Calculated properties

| formula | symmetry | functional | average electron effective mass [m_e] |
|---|---|---|---|
| Li4IBr3 | Pm-3m | vdW-DF | 0.36 |
| cubic HfPtSi | F4̄3m | GGA-PBEsol | 1.05 |
| zircon lutetium orthovanadate | - | WC | 1.07 |
| marcasite-type FeP2 | Pnnm | r²SCAN | 1.29 |